Computed values

- CoNi (No. 194): rSCAN (remark: doubtful: it includes the strain energy of another functional's geometry) formation energy per atom 0.0 eV per atom
- ZrSi2C3 (No. 156): r2SCAN formation energy per atom -0.1 eV per atom
- SnPdS2 (No. 74): SevenNet-0 (machine-learned potential) formation energy per atom -0.4 eV per atom
- Li4BaSe2I2 (P4/mmm): PBE+SOC (remark: doubtful: it includes the strain energy of another functional's geometry) formation energy per atom -1.4 eV per atom
- ScAuTi2O6 (I-42m): PBE formation energy per atom -2.4 eV per atom
- LiGaSe2 (lithium gallium selenide) (No. 33): r2SCAN formation energy per atom -1.1 eV per atom
- Cs2LiVS4 (No. 70): r2SCAN formation energy per atom -1.4 eV per atom
- TiWN2 (Pmm2): PBEsol formation energy per atom -1.2 eV per atom
- CuCr2Mn2O8 (No. 64): PBE+U formation energy per atom -1.7 eV per atom
- ordered MoSSe0.75Te0.25 (No. 6): rev-vdW-DF2 formation energy per atom -0.8 eV per atom
- SnGe9 (Imm2): r2SCAN formation energy per atom 0.0 eV per atom
- Co3IrSi4 (No. 146): PET-OMat-S (machine-learned potential) formation energy per atom -0.6 eV per atom
- Sr2ZrSnO6 (No. 87): SevenNet-l3i5+D3(BJ) (machine-learned potential) formation energy per atom -2.9 eV per atom
- Ga5AlSbAs5 (No. 6): LDA (remark: doubtful: it includes the strain energy of another functional's geometry) formation energy per atom -0.3 eV per atom
- Ti2Sb (I4/mmm): PBE formation energy per atom -0.5 eV per atom
- Ga4HfGeSi2O14 (No. 8): r2SCAN formation energy per atom -2.5 eV per atom